DFT results

Within rev-vdW-DF2//r2SCAN+rVV10, the ligand transfer F* + SiHCl(CH3)2 → Cl* + SiHF(CH3)2, which hands Cl to the added Zn atom (originally bonded to 5 F) on ZnF2(110) with one added ZnF2 unit (1.65 nm² cell) (remark: not checked against measurements) is found to have an adsorption energy before reaction (negative if bound) of -0.98 eV, a reaction energy (from the separated reactants to the adsorbed products, before desorption) of -1.41 eV and a reaction energy (from the separated reactants to the separated products, in the surface's lowest form found) of -0.79 eV.

The etch step (*Ge)(*GeH)2Ge(NH2) + H2O(g) → (*Ge)(*GeH)Ge(NH2)(OH) + *GeH2 (H2O breaking the Ge-Ge chain bond) on Ge(110), with one H on each top Ge atom (1.36 nm² cell) was studied in HSE06-D3(BJ)//r2SCAN+rVV10 with a ωB97M-V cluster correction (remark: not checked against measurements), where its adsorption energy before reaction (negative if bound) equals -0.34 eV and its reaction energy (from the separated reactants to the product) equals 0.93 eV.

Within RPBE//r2SCAN+rVV10, the reaction O-H* + Si2Cl6 → O-Si(SiCl3)Cl2* + HCl (first ligand exchange; SiCl3 = trichlorosilyl) on chlorinated α-Al$_{2}$O$_{3}$(0001) with 5.1 terminal Cl and 5.1 bridging OH per nm² (simulation box cross-sectional area: 1.37 nm2) (remark: not checked against measurements) is found to have an adsorption energy before reaction (negative if bound) of 0.30 eV, a reaction energy (from the separated reactants to the separated products) of 3.06 eV, a reaction energy (from the separated reactants to the adsorbed products, before desorption) of 3.56 eV and a desorption energy of the gaseous product of -0.50 eV.

Within HSE06-D3(BJ)//r2SCAN+rVV10, the etch step (*O)3Si(OH) + HF(g) → (*O)3SiF + H2O(g) (HF replacing OH) on amorphous SiO$_{2}$ with a surface concentration of 1.4 free –OH sites/nm² (reaction site: Si, initial bonds to O: 1.62, 1.64, 1.64 and 1.66 Å, bond broken: 1.62 Å, cell area: 1.45 nm²) (remark: not checked against measurements; one patch of a glass that a learned potential made; one site of one small amorphous model; the surface is metastable, as it has a lower form) is found to have an adsorption energy before reaction (negative if bound) of -0.58 eV.

Within RPBE//r2SCAN+rVV10, the etch step (*Si)2(*SiH)Si• + HCl(g) → (*Si)2(*SiH)SiCl + H(g) (the dangling bond taking Cl from HCl) on Si(100)-(2×1):H with one H per dimer atom (simulation box with 1.18 nm² in-plane area) (remark: not checked against measurements) is found to have an adsorption energy before reaction (negative if bound) of 0.04 eV, a reaction energy (from the separated reactants to the separated products) of 0.57 eV, a reaction energy (from the separated reactants to the adsorbed products, before desorption) of 0.59 eV and a desorption energy of the gaseous product of -0.03 eV.

Within HSE06-D3(BJ)//r2SCAN+rVV10, the reaction O-AlEt2* + H2O → O-AlEt(OH)* + C2H6 (co-reactant's ligand exchange; following O-H* + AlEt3 → O-AlEt2* + C2H6; the grafted Al is bonded to two O of the surface) on hydroxylated m-HfO$_{2}$(001) (7.6 bridging OH nm⁻²) (simulation box cross-sectional area: 1.06 nm2) (remark: not checked against measurements) is found to have an adsorption energy before reaction (negative if bound) of -0.92 eV, a reaction energy (from the separated reactants to the separated products) of -2.11 eV, a reaction energy (from the separated reactants to the adsorbed products, before desorption) of -2.51 eV and a desorption energy of the gaseous product of 0.40 eV.

Within RPBE//r2SCAN+rVV10, the ligand transfer O* + Hacac → O-H* + acac*, which hands acac to a top Ni atom (originally bonded to 5 O) on clean NiO(100) (periodic surface cell, 1.38 nm² in area) (remark: not checked against measurements) is found to have an adsorption energy before reaction (negative if bound) of 0.33 eV and a reaction energy (from the separated reactants to the product) of 0.67 eV.

The etch step (*N)3SiF + H(g) → (*N)2SiHF + *N• (H• breaking the Si-N back bond, from the Si side) on amorphous Si$_{3}$N$_{4}$ with 4.3 × 10¹⁴ F/cm² and 4.3 × 10¹⁴ NH/cm² (Si site with starting neighbours F 1.58 Å, N 1.73 Å, N 1.77 Å, N 1.80 Å, the 1.80 Å bond being cleaved, cell area 1.16 nm²) was studied in r2SCAN+rVV10 (remark: not checked against measurements; one patch of a glass that a learned potential made; one site of one small amorphous model; the surface is metastable, as it has a lower form), where its adsorption energy before reaction (negative if bound) equals -0.17 eV.

The reaction Zn(CH3)2(g) → ZnCH3* + CH3* (dissociative adsorption; ZnCH3 goes to the Sb atom and CH3 to the Al atom) at two bonded surface atoms (bare Al and bare Sb) on clean AlSb(110) (1.61 nm² cell) was studied in HSE06-D3(BJ)//r2SCAN+rVV10 (remark: not checked against measurements), where its adsorption energy before reaction (negative if bound) equals -1.25 eV and its reaction energy (from the separated reactants to the product) equals -1.73 eV.

Within r2SCAN+rVV10, the reaction AsH2C(CH3)3(g) + CH3* → AsHC(CH3)3* + CH4(g) (exchange with a surface group; the molecule's H atom bonds to the surface group's C atom, and the rest of the molecule stays on the surface) at a surface Ga atom at the trench's edge on otherwise clean GaAs(001)-β2(2×4) surface (H* on an As next to the site, 2.55 nm² cell) (remark: not checked against measurements) is found to have an adsorption energy before reaction (negative if bound) of -1.07 eV, a reaction energy (from the separated reactants to the separated products) of -0.39 eV, a reaction energy (from the separated reactants to the adsorbed products, before desorption) of -0.64 eV and a desorption energy of the gaseous product of 0.25 eV.

Within r2SCAN+rVV10, the reaction Ta(NMe2)5 → Ta(NMe2)4* + NMe2* (dissociative adsorption) on clean Al(111) (slab model with a 1.10 nm² lateral cell) (remark: not checked against measurements) is found to have an adsorption energy before reaction (negative if bound) of -0.82 eV and a reaction energy (from the separated reactants to the product, at the best site found) of -0.60 eV.

The etch step (*Ge)(*Si)(*SiF)GeF + HF(g) → (*Ge)(*Si)GeF2 + *SiHF (HF breaking the Ge-Si dimer bond) on Si0.5Ge0.5(100)-(2×1), with one F on each dimer atom (at the Ge that starts bonded to F at 1.75, Si at 2.40, Si at 2.47 and Ge at 2.44 Å, whose 2.47 Å bond breaks, 1.22 nm² cell) was studied in rev-vdW-DF2//r2SCAN+rVV10 (remark: not checked against measurements; one random arrangement of the alloy), where its adsorption energy before reaction (negative if bound) equals -0.51 eV and its reaction energy (from the separated reactants to the product) equals -0.72 eV.

Within rev-vdW-DF2//r2SCAN+rVV10, the etch step *GaF + HCl(g) → *GaF-Cl + H (on 1 N), where Cl is shared with Ga (HCl splitting its H-Cl bond) on (0001) surface of GaN with an F : top-Ga ratio of 3 : 4 (Ga site, starting bonds (Å): F 1.77, N 1.95, N 1.97, N 1.97, cell 1.05 nm²) (remark: not checked against measurements; the polar slab has an unscreened field) is found to have an adsorption energy before reaction (negative if bound) of -0.16 eV.

Within RPBE//r2SCAN+rVV10, the ligand transfer F* + SiFCl3 → Cl* + SiF2Cl2, which hands Cl to a top La atom (originally bonded to 9 F) on LaF$_{3}$(0001) (periodic surface cell, 1.33 nm² in area) (remark: not checked against measurements; other bonds change too) is found to have an adsorption energy before reaction (negative if bound) of 0.53 eV, a reaction energy (from the separated reactants to the separated products) of -0.41 eV, a reaction energy (from the separated reactants to the adsorbed products, before desorption) of -0.05 eV and a desorption energy of the gaseous product of -0.36 eV.

The reaction O-H* + SnMe(NMe2)3 → O-Sn(NMe2)3* + CH4 (first ligand exchange) on hydroxylated rutile SnO$_{2}$(110) (4.7 terminal OH nm⁻², 4.7 bridging OH nm⁻²) (slab model with a 1.29 nm² lateral cell) was studied in RPBE//r2SCAN+rVV10 (remark: not checked against measurements; charge probably enters the slab's conduction band, so it's sensitive to the k-mesh and method; sensitive to the slab's thickness), where its adsorption energy before reaction (negative if bound) equals 0.45 eV and its reaction energy (from the separated reactants to the separated products, at the best site found) equals 0.46 eV.

Within HSE06-D3(BJ)//r2SCAN+rVV10, the reaction O-H* + Zr(NMe2)4 → O-Zr(NMe2)3* + HNMe2 (first ligand exchange) on hydroxylated (111) surface of bixbyite-type In$_{2}$O$_{3}$, bearing 3.4 bridging OH groups per square nanometre (slab model with a 1.78 nm² lateral cell) (remark: not checked against measurements) is found to have an adsorption energy before reaction (negative if bound) of -2.33 eV, a reaction energy (from the separated reactants to the separated products) of -1.98 eV, a reaction energy (from the separated reactants to the adsorbed products, before desorption) of -2.68 eV and a desorption energy of the gaseous product of 0.71 eV.

Within r2SCAN+rVV10, the reaction GaCl3(g) + NH2* → NH(GaCl2)* + HCl(g) (exchange with a surface group; the two bonds swap partners) at a surface In atom on otherwise clean InN(10-10) (a neighbouring N bears H, 1.61 nm² cell) (remark: not checked against measurements; the surface rearranged as it relaxed) is found to have an adsorption energy before reaction (negative if bound) of -3.57 eV and a reaction energy (from the separated reactants to the separated products) of 0.41 eV.

Within r2SCAN+rVV10, the etch step CF4(g) → CF3 (on 2 Ru) + F (on 1 Al and 1 Ru) (CF4 breaking its C-F bond) on clean RuAl(110) (periodic surface cell, 1.00 nm² in area) (remark: not checked against measurements; r2SCAN+rVV10's magnetism here may be an artefact) is found to have an adsorption energy before reaction (negative if bound) of -0.23 eV.

Within RPBE//r2SCAN+rVV10, the ligand transfer F* + Ga(CH3)3 → CH3* + GaF(CH3)2, which hands CH3 to a top Zr atom (originally bonded to 6 F) on β-ZrF$_{4}$($\bar{1}$11) surface (periodic surface cell, 1.80 nm² in area) (remark: not checked against measurements) is found to have an adsorption energy before reaction (negative if bound) of 0.23 eV, a reaction energy (from the separated reactants to the separated products) of 1.17 eV, a reaction energy (from the separated reactants to the adsorbed products, before desorption) of 0.56 eV and a desorption energy of the gaseous product of 0.61 eV.

Within RPBE//r2SCAN+rVV10, the reaction Al(CH3)3(g) → Al(CH3)2* + CH3* (dissociative adsorption; Al(CH3)2 goes to the N rest atom and CH3 to the Al adatom) at an adatom and the nearest rest atom (bare Al and bare N) on clean Al-adatom AlN(000$\bar{1}$)-(2×2) surface (slab model with a 1.00 nm² lateral cell) (remark: not checked against measurements) is found to have an adsorption energy before reaction (negative if bound) of -2.07 eV.

Within rev-vdW-DF2//r2SCAN+rVV10, the ligand transfer F* + SiCl4 → Cl* + SiFCl3, which hands Cl to a top Ga atom (originally bonded to 5 F) on amorphous GaF3 (1.39 nm² cell) (remark: not checked against measurements; one site of one small amorphous model) is found to have an adsorption energy before reaction (negative if bound) of -0.43 eV, a reaction energy (from the separated reactants to the separated products) of -0.86 eV, a reaction energy (from the separated reactants to the adsorbed products, before desorption) of -1.21 eV and a desorption energy of the gaseous product of 0.35 eV.

The etch step *InF + HF(g) → *InF-F + H (on 1 As) (HF splitting its H-F bond; once the site has reacted with 1 HF) on bare In0.5Ga0.5As(110) (1.46 nm² cell) was studied in HSE06-D3(BJ)//r2SCAN+rVV10 (remark: not checked against measurements; the alloy is an ordered stand-in), where its adsorption energy before reaction (negative if bound) equals -1.13 eV.

The reaction AlMe3 → AlMe2* + Me* (dissociative adsorption) on clean Nb(110) (slab model with a 1.23 nm² lateral cell) was studied in r2SCAN+rVV10 (remark: not checked against measurements), where its adsorption energy before reaction (negative if bound) equals -2.44 eV and its reaction energy (from the separated reactants to the product) equals -2.81 eV.

The ligand transfer F* + TiCl4 → Cl* + TiFCl3, which hands Cl to a top Sc atom (originally bonded to 5 F; already with 1 Cl in place of as many F) on ScF$_{3}$(100) surface at its five-coordinated site (periodic surface cell, 1.62 nm² in area) was studied in RPBE//r2SCAN+rVV10 (remark: not checked against measurements), where its adsorption energy before reaction (negative if bound) equals 0.05 eV.

The etch step CH3Cl(g) → CH3 (on 1 Al) + Cl (on 1 Al and 2 Ni) (CH3Cl breaking its C-Cl bond) on bare NiAl(110) (0.92 nm² cell) was studied in RPBE//r2SCAN+rVV10 (remark: not checked against measurements), where its adsorption energy before reaction (negative if bound) equals 0.12 eV, its reaction energy (from the separated reactants to the product) equals -0.22 eV and its energy of the same dissociation (from the separated reactants to its lowest product found, which may be bonded otherwise than in the equation) equals -0.20 eV.

Within HSE06-D3(BJ)//r2SCAN+rVV10, the reaction Zn(C2H5)2(g) → ZnC2H5* + C2H5* (dissociative adsorption; ZnC2H5 goes to the P atom and C2H5 to the In atom) at two top atoms that face each other across a trough (bare In and bare P) on pristine (110) facet of InP (simulation box cross-sectional area: 1.47 nm2) (remark: not checked against measurements) is found to have an adsorption energy before reaction (negative if bound) of -1.26 eV and a reaction energy (from the separated reactants to the product) of -1.24 eV.